Simulation summary

We ran DFT-PBEsol on In2Al3P3As2 (space group R3m) and found that its electron effective mass m* is 0.36 m0. We ran r²SCAN+rVV10 on HfZrPtS6 (space group P3m1) and found that its electron effective mass m* is 0.64 m0. We ran DFT-PBEsol on Mg2PbZnSe4 (space group I-42m) and found that its electron effective mass m* is 0.52 m0. When Cs3PO2S2 (space group Imm2) is calculated with DFT-PBEsol, the electron effective mass m* is 0.40 m0. We ran DFT (r2SCAN) on NaLaHfO4 (space group P4/nmm) and found that its electron effective mass m* is 1.01 m0. When HgGaBr4 (space group P-1) is calculated with r²SCAN+D3(BJ), the electron effective mass m* is 1.27 m0. When Sr2Li2HfSe5 (space group C2/m) is calculated with DFT (r2SCAN), the electron effective mass m* is 0.45 m0. We ran DFT (LDA) on Mg4SSe2Te (space group Pmm2) and found that its electron effective mass m* is 0.22 m0. When Sc5GaN6 (space group P2/m) is calculated with DFT (r2SCAN), the electron effective mass m* is 0.28 m0. When Cs2LiAg3F6 (space group C2) is calculated with DFT (r2SCAN), the electron effective mass m* is 0.53 m0. We ran hybrid DFT (HSE06) on Cs2AlVTe4 (space group C2) and found that its electron effective mass m* is 1.77 m0. We ran DFT (r2SCAN) on NaAgGa2S4 (space group I-4) and found that its electron effective mass m* is 0.23 m0.